{"compound": "(010) In5Rh2Ba surface", "space_group": "Immm", "system": "19.5-Å-thick slab", "method": "r2SCAN", "average nearest-neighbor distance ⟨dNN⟩ [Å]": 2.751, "separation of the film's two opposite outermost atomic planes [Å]": 18.44, "shortest interatomic distance d_min [Å]": 2.559}
{"compound": "Sr5O4", "space_group": "I4/m", "method": "PBEsol", "Voigt–Reuss–Hill shear modulus [GPa]": 42.83, "Hill Young's modulus EH [GPa]": 104.8, "C11 [GPa]": 113.8, "C12 [GPa]": 34.10, "C13 [GPa]": 39.04, "C33 [GPa]": 115.8}
{"compound": "(110) Sn4Co surface", "space_group": "Ccce", "system": "8.2-Å-thick slab", "method": "PET-OMat-S (machine-learned potential)", "specific surface energy [J/m2]": 0.54}
{"compound": "NiFe5Mn", "space_group": "R3m", "method": "MACE-MPA-0 (machine-learned potential)", "bulk modulus K [GPa]": 115}
{"compound": "Ti2Zr3Hf3N8", "space_group": "Cm", "method": "r²SCAN+SOC", "N(E) within ~0.4 eV of EF [states/eV per atom]": 0.359}
{"compound": "GaNi2La2", "space_group": "P4/mbm", "method": "PBEsol", "remark": "without LO-TO splitting", "ω_max(Γ) [cm^-1]": 170}
{"compound": "In2Pt3", "space_group": "P6_3/mmc", "system": "palladium-on-platinum substitution, 1/24 substitution", "method": "OFR2", "remark": "doubtful: it includes the strain energy of another functional's geometry", "energy of substitution [eV]": -0.05}
{"compound": "Zr2Ge", "space_group": "I4/mcm", "method": "PET-MAD-S 1.6 (machine-learned potential)", "mean atomic volume [A^3/atom]": 20.2}
{"compound": "La2PoH4", "space_group": "R-3m", "system": "neutral lanthanum interstitial, 49-atom supercell", "method": "r2SCAN", "maximum change in position of a host atom [Å]": 0.862}
{"compound": "(100) Co3Ru2 surface", "space_group": "C2/m", "system": "7.2-Å-thick slab", "method": "PBEsol", "N(E) within ~0.2 eV of EF [states/eV per atom]": 1.678, "degree of spin polarisation around EF [%]": -14.72, "maximum local spin moment [Bohr magnetons]": 1.345}
{"compound": "PdHfSb", "space_group": "Pnma", "method": "TM", "N(E) within ~0.4 eV of EF [states/eV per atom]": 0.429}
{"compound": "BaHBr2", "space_group": "P2/m", "system": "neutral barium vacancy (16-fold site), 32-atom supercell", "method": "SOGGA", "remark": "doubtful: the moment doesn't fit the electron count, so bands are partly filled on this k-mesh", "total spin moment ms of the cell [Bohr magnetons]": 0.883, "maximum local spin moment [Bohr magnetons]": 0.068}
{"compound": "H2CuFe2As2O10", "space_group": "P-1", "system": "neutral copper interstitial, 34-atom supercell", "method": "r2SCAN", "remark": "not the ground state", "total spin moment ms of the cell [Bohr magnetons]": 21, "maximum local spin moment [Bohr magnetons]": 3.976}
{"compound": "SrHfV2O8", "space_group": "P-1", "method": "HSE06", "lattice parameter along the a axis [Å]": 8.870, "lattice constant b [Å]": 5.718, "unit-cell parameter c [Å]": 7.348}
{"compound": "InSbSe2", "space_group": "R-3m", "method": "r2SCAN", "mean atomic volume [A^3/atom]": 27.2}
{"compound": "(010) Pd5Mo surface", "space_group": "Cmmm", "system": "5.8-Å-thick slab", "method": "MS-B86bl", "electron work function [eV]": 4.24}